HSE06 predicts that telluronevskite (Bi₃TeSe₂) has a calculated energy band gap of 0.00 eV.